## Zn2Rh2CaB (space group P4/mmm, #123)
OFR2 results
DOS near EF (about ±0.2 eV): 0.359 states/eV per atom

## ordered Sn0.6Ge0.2Si0.2 (space group R3m, #160)
HISS results
remark: doubtful: the gap is so narrow that the bands may be inverted
electron band mass: 0.04 m₀

## Mg3BeS4 (space group Cm, #8)
r2SCAN+D3(BJ)-ATM results
average ε∞: 4.048
zero-frequency electronic refractive index (directional average): 2.012

## ordered Ga0.5Al0.5As0.5Sb0.5 (space group Pmc2_1, #26)
MVS results
remark: doubtful
electron band mass: 0.19 m₀

## PbAg2Se2 (space group P-3m1)
N12-SX results
calculated direct band gap: 1.043 eV

## Ga4Al2P5Sb (space group P3m1)
GFN1-xTB (tight binding) results
G_VRH: 29.63 GPa
Young's modulus (Voigt–Reuss–Hill average): 77.87 GPa
elastic constant C11: 112.4 GPa
elastic constant C12: 57.12 GPa
elastic constant C13: 35.90 GPa
elastic constant C33: 145.4 GPa

## Sn4Cu2Ag (space group R-3m, #166)
DFT-PBEsol results
G_VRH: 25.32 GPa
Young's modulus (Voigt–Reuss–Hill average): 68.63 GPa
elastic constant C11: 109.3 GPa
elastic constant C12: 68.95 GPa
elastic constant C13: 57.89 GPa
elastic constant C33: 123.2 GPa

## Ir3Cr (space group P2/m, #10)
optB88-vdW results
remark: not the ground state
DOS near EF (about ±0.4 eV): 1.037 states/eV per atom
maximum site-projected spin moment: 1.269 μB

## SbPO2F6 (space group P-1, #2)
SevenNet-l3i5+D3(BJ) (machine-learned potential) results
G_VRH: 5.06 GPa
Young's modulus (Voigt–Reuss–Hill average): 13.26 GPa
polycrystalline Poisson's ratio ν (Hill average): 0.311

## MoVGe4 (space group C2/m, #12)
DFT (r2SCAN) results
DOS near EF (about ±0.2 eV): 0.381 states/eV per atom

## Nb2GaAl3 (space group R-3m)
DFT-PBEsol results
min. optical phonon freq. at Γ (imag. as negative): 89.11 cm^-1

## Zr2Pt3In2 (space group R-3m)
SevenNet-l3i5 (machine-learned potential) results
V/N: 20.5 Å³/atom